SrMoF$_{6}$ [R$\bar{3}$, No. 148] by r2SCAN meta-GGA (remark: doubtful: the run may have ended in a false, metastable or unconverged electronic or spin state) → min. optical phonon freq. at Γ (imag. as negative) -658.9 cm⁻¹
MgCd$_{3}$SeTe$_{3}$ [P3m1, No. 156], -0.75% [11$\bar{2}$0] uniaxial strain by HSE06 hybrid DFT → min. optical phonon freq. at Γ (imag. as negative) 25.83 cm⁻¹
SrCa2LiN [P4/mmm] by LAK → DOS within ~0.2 eV of E$_{F}$ 0.662 states/eV per atom
CaMgGe$_{3}$ [Pmn2$_{1}$, No. 31] by DFT (PBEsol) → average volume per atom 24.3 Å³ per atom
MgZn2Se3 [I-4m2], -2% biaxial strain in the (001) plane by WC → average volume per atom 23.2 Å³ per atom
MgHgZn$_{2}$Te$_{4}$ [P3m1, No. 156], -2% equibiaxial strain in (0001) by r2SCAN meta-GGA → ΔE vs. the undeformed cell 6.739 meV/atom, mean in-plane stress σ$_{∥}$ (positive = tensile) -1.753 GPa
AgAuS [P2$_{1}$/m, No. 11] by r2SCAN+D3(BJ) → CBM effective mass 0.13 m0
HfGeS [P4/nmm, No. 129] by DFT-LDA → DOS within ~0.2 eV of E$_{F}$ 0.151 states/eV per atom